HSE06 hybrid DFT run on α-Al₂O₃, Y_Al–N_O, charge 0, spin 1/2, about C1 symmetry, nucleus: O with 4 Al at 1.86 to 1.98 Å, 2.63 Å from the atom with the most spin finished: ¹⁷O Fermi contact term = -13.1 MHz, axial component of the ¹⁷O hyperfine tensor, (A∥ − A_iso)/2 = -5.48 MHz, nuclear quadrupole coupling constant of ¹⁷O = 2.28 MHz, asymmetry parameter of the electric-field-gradient (EFG) tensor = 0.45, integrated spin magnetization in the atom's Voronoi volume = 0.031 electrons, local s-channel spin population (PAW-sphere projection) = 0.002 electrons
PBEsol on HSE06 geometries run on monoclinic HfO2 in P21/c, Sc on Hf's site next to W on Hf's site, charge +2, spin 1/2, about C1 symmetry, nucleus: O with 1 W at 1.98 Å, 1 Hf at 2.10 Å and 1 Sc at 2.10 Å, 2.75 Å from the atom with the most spin finished: ¹⁷O Fermi contact term = -5.39 MHz, axial component of the ¹⁷O hyperfine tensor, (A∥ − A_iso)/2 = -6.84 MHz, nuclear quadrupole coupling constant of ¹⁷O = -2.52 MHz, integrated spin magnetization in the atom's Voronoi volume = 0.043 electrons